Simulation summary

* individual Fe atom on an uncovered MgO(100) substrate: r2SCAN+rVV10 (remark: this method missed its lab check on barriers) minimum activation energy for surface diffusion by hopping 0.838 eV
* lone Pt atom adsorbed on Cu(111) with both in-plane lattice constants expanded by 1.5%: RPBE (remark: not checked against measurements) minimum activation energy for surface diffusion by hopping 0.048 eV
* individual F atom on an uncovered GaAs(110) substrate: HSE06//r2SCAN+rVV10 (remark: the same calculation in r2SCAN+rVV10 missed its lab check on barriers; the program warned about an electronic state) minimum activation energy for surface diffusion by hopping 1.055 eV
* isolated Zr adatom on Mo(211): r2SCAN+rVV10 (remark: this method missed its lab check on barriers; the slab's magnetism may be an artefact) minimum activation energy for surface diffusion by hopping 0.407 eV, E_a for hopping along the second-fastest diffusion direction 2.481 eV